DFT results

r2SCAN run on Al at the Σ3 (111)[1-10] symmetric tilt grain boundary in bcc Mo, substituting for Mo, 5.82 solute atoms per nm² finished: minimum Al–Mo separation = 2.84 Å, Bader charge of the Al solute = 0.93 e, normal expansion relative to the clean grain boundary = -0.07 Å